Computed values

orthorhombic CSe₂ (space group Pbcn), 2 GPa; PET-MAD-S 1.6+D3(BJ) (machine-learned potential); atomic volume: 24.5 Å^3/atom
orthorhombic ZrUCsTe₅ (space group Pmma), +0.75% shear deformation between [001] and [010]; TM; calculated band gap: 0.00 eV
monoclinic C₁₆H₂₈N₂S₂Zn (space group C2); r2SCAN+D3(BJ); average electron effective mass: 3.13 m₀
monoclinic BaS₆ (space group C2/c); MACE-MPA-0 (machine-learned potential); E_form: -0.52 eV atom⁻¹